Simulation summary

| Formula | Space group | Case | Theory | Energy difference ΔE with respect to the unstrained lattice [meV atom⁻¹] | Mean in-plane normal stress in the tension-positive convention [GPa] |
|---|---|---|---|---|---|
| In2PAs | P-4m2, tetragonal | under biaxial strain of -1% in the (110) plane | PET-OMAD-S (machine-learned potential) | 1.360 | -0.799 |